Crystal & Symmetry & Theory & Bulk modulus (K) [GPa] \\
\hline
Y₃ScC₂ & C2/m & r²SCAN+rVV10 & 65.8 \\
La₅Ir₂In & I4/mcm & r²SCAN & 47.0 \\
B₃AsO₆ & C2 & r²SCAN & 40.8 \\
Bi₂Se₂S & Pnma & r²SCAN+rVV10 & 33.7 \\
LaYGe₂ & Pmc2₁ & r²SCAN & 75.1 \\
Ba₈Rh₃O & R3̄m & r²SCAN+rVV10 & 13.6 \\
Ba₃Lu₂O₅Te & P4/mmm & r²SCAN & 70.3 \\
C₁₀H₂₄BrN₂NaO₅ & C2 & r²SCAN+rVV10 & 19.4 \\